Simulation summary

clean GaN(0001)-(2×2) surface with Ga adatoms, neutral Sb atom on N's site, 1.05 nm² supercell
functional: r2SCAN+rVV10
remark: this method missed its lab check; a structure isn't fully relaxed; includes a rearrangement of the surface; its electronic state is in doubt
ΔE_seg(L6→L2), negative for favourable segregation: -3.44 eV